Calculated properties

r²SCAN+rVV10 gives a Pca2_1 ZrO2 (011) slab in vacuum (10 cation layers) (bulk polarization along c, pristine surfaces, named by the polarization of the unrelaxed slab) (remark: not checked against measurements; the film left that phase as it relaxed, and what it became depends on the search) an out-of-plane distance between metal-ion layers 7 and 8, numbered from the positively poled face of 1.296 Å, an out-of-plane distance between metal-ion layers 8 and 9, numbered from the positively poled face of 2.503 Å and an out-of-plane distance between metal-ion layers 9 and 10, numbered from the positively poled face of 1.135 Å.
r²SCAN+rVV10 gives a Pca2_1 Hf0.5Zr0.5O2 (011) slab in vacuum (8 cation layers) (polar axis c, Hf and Zr in alternate planes, at -1.5% biaxial strain, with 1 × (OH⁻ added on the positive face and H⁺ added on the negative face) per 36 Å² cell) (remark: not checked against measurements) an out-of-plane distance between metal-ion layers 7 and 8, numbered from the positively poled face of 1.655 Å.
r²SCAN+rVV10 gives a free-standing (011) film of 12 cation layers cut from polar orthorhombic (Pca21) HfO2 (polar axis c, with 1 × (OH⁻ added on the positive face and H⁺ added on the negative face) per 37 Å² cell) (remark: not checked against measurements) an out-of-plane distance between metal-ion layers 7 and 8, numbered from the positively poled face of 1.769 Å, an out-of-plane distance between metal-ion layers 8 and 9, numbered from the positively poled face of 1.791 Å, an out-of-plane distance between metal-ion layers 9 and 10, numbered from the positively poled face of 1.752 Å, an out-of-plane distance between metal-ion layers 10 and 11, numbered from the positively poled face of 1.855 Å and an out-of-plane distance between metal-ion layers 11 and 12, numbered from the positively poled face of 1.606 Å.